Simulation summary

compound, case, functional, remark, mixing energy relative to isostructural Bi2Te3 and Bi2S3 sheets [meV atom⁻¹]
Bi2Te2S, two-dimensional crystal, LDA, doubtful: it includes the strain energy of another functional's geometry, 31.60
ordered Bi2Te0.5S2.5, two-dimensional crystal, PBE, -, 46.99